According to r²SCAN (on a learned potential's structures, which DFT didn't relax again where its forces were small, with any size correction from that potential's own relaxations), triclinic Y2Ca4Se7 (P-1, #2) (ion: Ca, by: vacancy, directions: 3) has a 3D percolation barrier for vacancy-mediated Ca migration of 1.68 eV.